Computed values

Task: estimate the GGA-PBEsol result for LaNa2KI6 [R3] (+1% equibiaxial strain in (0001)).
Answer: strain energy E_s 0.421 meV atom⁻¹ and mean biaxial stress (tension positive) 0.159 GPa

Q: What does r²SCAN give for Sc2GaAlN4 [P4/mmm] (-2.4% biaxial strain in the (001) plane)?
A: The strain energy E_s is 18.18 meV atom⁻¹ and the mean biaxial stress (tension positive) is -12.22 GPa.

Q: What does PET-OMat-S (machine-learned potential) give for delafossite PdCoO2 [R-3m] (+1.6% biaxial strain in the (10-10) plane)?
A: The strain energy E_s is 6.645 meV atom⁻¹ and the mean biaxial stress (tension positive) is 6.247 GPa.

Task: estimate the BEEF-vdW result for spinel Al2CdO4 (sheared by +4.5% between the [110] and [001] axes).
Answer: strain energy E_s 7.042 meV atom⁻¹ and σ_shear 4.578 GPa

Q: What does OFR2 give for Pt2SeS [Fmmm] (uniaxially strained by -2.25% along [100])?
A: The strain energy E_s is 4.325 meV atom⁻¹ and the uniaxial stress (tension positive) is -2.964 GPa.

Task: estimate the GGA-PBEsol result for Al2GaScN4 [Cmmm] (uniaxially strained by +1.5% along [100]).
Answer: strain energy E_s 2.393 meV atom⁻¹ and uniaxial stress (tension positive) 5.361 GPa

Q: What does PET-OMat-S (machine-learned potential) give for Bi5In2Ga3 [I-4m2] (+1.6% equibiaxial strain in (100))?
A: The strain energy E_s is 3.368 meV atom⁻¹ and the mean biaxial stress (tension positive) is 0.911 GPa.

Task: estimate the r²SCAN result for Sn6SiO8 [F-43m] (sheared by +2.25% between the [110] and [001] axes).
Answer: strain energy E_s -5.876 meV atom⁻¹ and σ_shear 0.451 GPa